Calculated properties

[DD-RSH-CAM] SrO2 [I4/mmm, #139], 3 GPa: computed bandgap = 6.59 eV
[DFT-LDA] CaIn2CdCl6 [R3]: computed bandgap = 3.14 eV
[HISS] ordered Sc2S0.5Te2.5 [C2/m, #12]: computed bandgap = 0.00 eV
[HSE06 hybrid DFT] Pb2Ge3C [P3m1, #156]: computed bandgap = 0.00 eV
[GW (G0W0@r²SCAN)] Pb4CdS2Se3 [R3m, #160], 2 GPa: computed bandgap = 0.75 eV
[DFT (PBEsol)] Ru3RhPt2 [P3m1]: computed bandgap = 0.00 eV
[HSE06+D3(BJ)] Mg2In2Se3Te2 [P-3m1, #164]: computed bandgap = 2.02 eV
[DFT (PBEsol)] Ca2AsH [P4/nmm, #129], using the Ca2SbH cell parameters: computed bandgap = 0.72 eV